[r2SCAN+rVV10, against HSE06's band edges] orthorhombic KLuSnO₄ in Pmc2₁, H interstitial: depth of the hydrogen interstitial donor level below the conduction band edge = 0.35 eV, energy of the defect's acceptor level (E_VBM = 0) = 3.82 eV, ionization energy of the deepest defect level, measured from the nearer band edge = 0.35 eV, E_f(H_i⁺) at the VBM referenced to H₂(g) = -1.75 eV
[r²SCAN] AuBe71 in P-62m: volume = 8.1 Å3/atom
[r²SCAN] tetragonal CaHfZrPd₂ in I4mm, (001)-oriented surface, another cut: surface energy = 1.31 J/m^2
[VASP (PBEsol with hybrid band edges)] 10^19 cm⁻³ P-doped ZnTe from growth at 1000 °C and anion share 0.1: log₁₀ of the valence-band hole concentration in cm⁻³ = 18.97, log10(compensating charge concentration [cm^-3]) = 17.81, decimal logarithm of the solubility in atoms per cubic centimetre = 19.51, supersaturation expressed as a chemical potential difference = -0.246 eV
[r²SCAN] rhombohedral Sc₂ZrNi₂ in R3̄: calculated bandgap = 0.00 eV
[VASP (PBEsol with hybrid band edges)] SnSe, doped with 10^16 cm⁻³ K, grown at 400 °C with anion share 1: log₁₀ of the valence-band hole concentration in cm⁻³ = 18.57, log10(compensating charge concentration [cm^-3]) = 12.61, supersaturation expressed as a chemical potential difference = -0.437 eV
[r²SCAN] monoclinic RbBa₃(N₃)Te₃ in P2/m: crystallographic density Dx = 4.46 g/cm3, energy relative to the most stable decomposition products = 18 meV atom⁻¹, cohesion energy = 4.13 eV/atom
[RPBE] Rh₃Ni/Rh(111) (ε = +1%): centre of gravity of the d band = -1.66 eV, minimum energy change for swapping with a second-layer atom = 0.05 eV, OH adsorption energy minus the scaling prediction = 0.00 eV
[r2SCAN+rVV10, against HSE06's band edges] trigonal ZnBeS₂ in P3m1, P-on-S substitution: donor ionization energy ΔED from the conduction band edge = 4.20 eV, dopant's acceptor transition level relative to the VBM = 0.77 eV, ionization energy of the deepest defect level, measured from the nearer band edge = 0.77 eV
[VASP (PBEsol)] 10^19.05 cm⁻³ Be-doped BP from growth at 1100 °C and anion share 0.2 (remark: in holes, at the solubility limit): log10 doping limit (cm⁻³) = 19.73
[r²SCAN] VAlB in Cmcm: ΔEf = -0.58 eV/atom
[r²SCAN] orthorhombic Ra₂ScAlO₅ in Imma: volume = 15.6 Å3/atom
[our DFT code (PBE-D4)] ZIF(Cd) with Cl at ligand site 2 and H at sites 4 and 5: bulk modulus = 4.76 GPa, εs = 2.08, mass per unit volume = 1.06 g/cm3
[r²SCAN] trigonal GaHf₁₁N₁₂ in P3m1: net magnetization = 0.00 μB per atom
[optB86b-vdW] rhombohedral TlAlF₆ in R3̄: crystallographic density Dx = 5.64 g/cm3, energy relative to the most stable decomposition products = 23 meV atom⁻¹
[HSE] monoclinic PbBr₃ in P2₁/c: calculated bandgap = 2.64 eV